{"formula": "(11-20) LaZnAsN surface", "sg": "R3m, #160", "case": "t_film = 7.9 Å", "xc": "AM05", "remark": "doubtful: it includes the strain energy of another functional's geometry", "surface formation energy [J/m²]": 0.8}
{"formula": "(11-20) MgScCu₂Ga₂ surface", "sg": "P-3m1, #164", "case": "t_film = 10.6 Å", "xc": "DFT-r2SCAN", "surface formation energy [J/m²]": 1.5}
{"formula": "HfTi₂Rh₄In", "sg": "C2/m, #12", "xc": "DFT-r2SCAN", "theoretical band gap [eV]": 0.0}
{"formula": "HfZrPd₂Cu₂Al₂", "sg": "P-4m2, #115", "case": "neutral vacant Hf site (Va_Hf), supercell of 32 atoms", "xc": "DFT-PBEsol", "DOS within ~0.4 eV of E_F [states/eV per atom]": 0.491}
{"formula": "(001) NiSeS surface", "sg": "P2₁3, #198", "case": "t_film = 5.7 Å", "xc": "DFT (LDA)", "DOS within ~0.2 eV of E_F [states/eV per atom]": 0.408}
{"formula": "(010) La₂AgF₈ surface", "sg": "C2/m, #12", "case": "t_film = 11.3 Å", "xc": "DFT-r2SCAN", "work function φ [eV]": 6.3}
{"formula": "Fr2PdBr6", "sg": "Fm-3m", "case": "neutral Br vacancy, 36-atom cell, from the pure elements", "xc": "DFT-r2SCAN", "energy of formation [eV]": 0.9}
{"formula": "(010) Ba₃NF₃ surface", "sg": "P2₁/m, #11", "case": "t_film = 10.0 Å", "xc": "DFT-r2SCAN", "surface formation energy [J/m²]": 0.6}
{"formula": "V₃C", "sg": "Pnma, #62", "xc": "r2SCAN+rVV10", "atomic volume [Å3/atom]": 11}
{"formula": "Ga2Al2P3As", "sg": "P1", "case": "neutral Ga-on-P antisite (site 6 of 6), 32-atom cell, from the pure elements", "xc": "DFT (LDA)", "remark": "doubtful: it includes the strain energy of another functional's geometry", "energy of formation [eV]": 3.4}
{"formula": "Ca5Cu2Cd", "sg": "Fmmm", "case": "Sr substituting for Ca (9-fold site), 1 in 20", "xc": "HSE12s", "DOS within ~0.4 eV of E_F [states/eV per atom]": 0.573}
{"formula": "Zr6PtPd", "sg": "I4/mmm", "case": "(100) surface, 11.7 Å film", "xc": "DFT-PBEsol", "surface formation energy [J/m²]": 1.8}
{"formula": "TaNiGa", "sg": "I4mm, #107", "xc": "DFT-PBEsol", "lowest zone-centre optic mode frequency (negative when imaginary) [cm⁻¹]": 140.5}
{"formula": "In₄Ga₄SSe₇", "sg": "P1, #1", "case": "neutral interstitial Se (Seᵢ), supercell of 32 atoms", "xc": "r2SCAN+D3(BJ)", "maximum host-atom displacement [angstrom]": 1.189}
{"formula": "pyrite-type GeN₂", "sg": "Pa-3, #205", "case": "Ge-site Ti (Ti_Ge), 1 out of 8", "xc": "DFT-r2SCAN", "lattice constant a [angstrom]": 4.708, "average nearest-neighbor distance at the 6-coordinate dopant site [angstrom]": 2.051, "relative variation of the volume per atom [%]": 1.887}
{"formula": "Pt₂Al₃", "sg": "P-3m1, #164", "case": "Pt-site Zn (Zn_Pt), 1 out of 18", "xc": "r2SCAN+SOC", "remark": "doubtful: it includes the strain energy of another functional's geometry", "substitution energy E_sub [eV]": 2.5}
{"formula": "(100) Sr₂IrCuO₆ surface", "sg": "I4/m, #87", "case": "t_film = 10.6 Å", "xc": "DFT-r2SCAN", "remark": "not the ground state; doubtful", "work function φ [eV]": 5.3}
{"formula": "YPdAs", "case": "(100)-oriented film, film thickness ~14 Å, plane indexed on the ordered lattice, Lu replacing the outermost Y atoms", "xc": "DFT-PBEsol", "average nearest-neighbor distance ⟨d_NN⟩ [angstrom]": 2.648, "geometric thickness (center to center of the outermost atoms) [angstrom]": 12.87, "distance from a substituted site to the nearest host atom in the film [angstrom]": 2.643}
{"formula": "MgCdHgTe₃", "sg": "P-4m2, #115", "case": "neutral interstitial Hg (Hgᵢ), supercell of 24 atoms", "xc": "SG4", "theoretical gap between the highest occupied and lowest unoccupied levels [eV]": 0.000}
{"formula": "Mg₂Au₄AgAl", "sg": "R-3m, #166", "xc": "DFT-r2SCAN", "atomic volume [Å3/atom]": 17}
{"formula": "tetragonal SrTiO3", "sg": "I4/mcm", "case": "In substituting for Sr, 1 in 8", "xc": "r2SCAN+D3(BJ)", "remark": "doubtful: the cell's symmetry or starting geometry may have kept it from a lower structure", "substitution energy E_sub [eV]": 6.2}
{"formula": "Zn₂Al₃GaSe₈", "sg": "R-3m, #166", "xc": "GAM", "isotropic aggregate V_S [km/s]": 2.439, "Debye temperature derived from elastic moduli [K]": 285.2}
{"formula": "Ge3Si2", "sg": "I-4m2", "case": "Bi substituting for Si (site 1 of 2), 1 in 20", "xc": "r2SCAN+SOC", "remark": "doubtful: it includes the strain energy of another functional's geometry", "substitution energy E_sub [eV]": 1.7}
{"formula": "(110) Sr₄O₃F₂ surface", "sg": "C2/m, #12", "case": "t_film = 10.2 Å", "xc": "DFT-HSE06", "ionisation energy [eV]": 4.3}
{"formula": "MgGa2SnO6", "sg": "R3", "case": "neutral Mg vacancy, 40-atom cell", "xc": "PBEsol+SOC", "net spin magnetic moment per cell [μB]": 2, "largest single-site spin moment (m_max) [μB]": 0.293, "max. abs. orbital moment on a single atom [μB]": 0.003}
{"formula": "(001) CaIrP surface", "sg": "P2₁3, #198", "case": "t_film = 12.3 Å", "xc": "vdW-DF3-opt2", "work function φ [eV]": 4.1}
{"formula": "La3Au2Ag3", "sg": "P-62m", "case": "(10-10) surface, 12.9 Å film", "xc": "DFT-r2SCAN", "remark": "doubtful", "DOS within ~0.2 eV of E_F [states/eV per atom]": 0.868}
{"formula": "Ta₃W₂Fe", "sg": "P4/mmm, #123", "case": "neutral vacant Fe site (Va_Fe), supercell of 24 atoms", "xc": "MS-B86bl", "DOS within ~0.4 eV of E_F [states/eV per atom]": 0.703, "spin polarization near E_F [%]": 6.73, "net spin magnetic moment per cell [μB]": 1.303, "largest single-site spin moment (m_max) [μB]": 1.353}
{"formula": "La₄N₂O₃", "sg": "C2/m, #12", "xc": "DFT-HSE06", "theoretical band gap [eV]": 2.7}
{"formula": "Sc₂V₂O₇", "sg": "C2/m, #12", "case": "Sc-site Mn (Mn_Sc), 1 out of 6", "xc": "DFT (LDA)", "remark": "doubtful: it includes the strain energy of another functional's geometry", "substitution energy E_sub [eV]": 4.9}
{"formula": "BaAl₂Ti₂O₈", "sg": "P-3, #147", "xc": "DFT-PBEsol", "remark": "doubtful", "conduction-band effective mass [m_0]": 5.15}
{"formula": "Rb₃OI", "sg": "P6₃/mmc, #194", "case": "neutral vacant O site (Va_O), supercell of 30 atoms", "xc": "DFT-PBEsol", "remark": "doubtful: the moment doesn't fit the electron count, so bands are partly filled on this k-mesh", "net spin magnetic moment per cell [μB]": 0.750, "largest single-site spin moment (m_max) [μB]": 0.009}